DFT results

- CuAg2SbTe4 (space group Cmmm): r2SCAN meta-GGA (remark: doubtful: the cell and its end members may not have kept one structure) energy of mixing ΔE$_{mix}$ (reference states: Ag$_3$SbTe$_4$ and Cu$_3$SbTe$_4$, both in space group C2/m) 11.34 meV per atom